DFT results

AlSiCN (P3m1, #156) by r2SCAN meta-GGA → E_form -0.93 eV per atom
Rb₂K(CO₃)F (C2, #5) by r2SCAN meta-GGA → E_form -2.13 eV per atom